{"formula": "Ca3Ni2Ge8", "sg": "Cmmm", "xc": "r2SCAN", "width of the hyperbolic region [eV]": 0.00, "⟨ε_2^inter⟩ (800–2500 nm)": 28}
{"formula": "RhPdGa", "sg": "I4mm", "xc": "r2SCAN", "width of the hyperbolic region [eV]": 0.00, "⟨ε_2^inter⟩ (800–2500 nm)": 32}
{"formula": "La2AgZn5", "sg": "Cmcm", "xc": "r2SCAN", "width of the hyperbolic region [eV]": 0.00, "⟨ε_2^inter⟩ (800–2500 nm)": 51}
{"formula": "MgNi2Ge", "sg": "P63/mmc", "xc": "r2SCAN", "width of the hyperbolic region [eV]": 0.00, "⟨ε_2^inter⟩ (800–2500 nm)": 17}